the Li-Sr-Ir compound Li2SrIr3 (P6/mmm) was studied in r2SCAN, where its formation enthalpy equals -0.2 eV per atom. Within r2SCAN, Ba2Pd3O4Br2 (I4/mmm) is found to have a formation enthalpy of -1.4 eV per atom. Within PBE, the Ba-Pt-Tl-Ga compound Ba5PtTlGa (Fmmm) is found to have a formation enthalpy of -0.4 eV per atom. cesium calcium zirconium fluoride (Cs2CaZr2F12) (R-3m) was studied in r2SCAN, where its formation enthalpy equals -3.9 eV per atom. manganese titanium vanadium oxide (Mn2TiVO6) (Pc) was studied in r2SCAN, where its formation enthalpy equals -2.6 eV per atom. Mg2Ni5O4F6 (R-3m) was studied in r2SCAN+U, where its formation enthalpy equals -2.3 eV per atom. Within PBE, LuNi2 Laves phase is found to have a formation enthalpy of -0.5 eV per atom. Within r2SCAN+U, vanadium oxide (V2O3) (C2/m) is found to have a formation enthalpy of -2.3 eV per atom. In experiments on V2O3 (hexagonal, R-3c), the formation enthalpy is -2.5264 eV/atom (298 K). Within r2SCAN0, cubic perovskite CsSrF3 is found to have a formation enthalpy of -3.7 eV per atom. titanium tungsten silicide (Ti4WSi3) (P-6c2) (nonmagnetic calculation) was studied in PBE, where its formation enthalpy equals -0.7 eV per atom. the Ba-Pt-Pb compound BaPt2Pb (P63/mmc) was studied in r2SCAN, where its formation enthalpy equals -0.6 eV per atom. Within PBE, CeSmAl2O6 (Pmc21) is found to have a formation enthalpy of -3.2 eV per atom.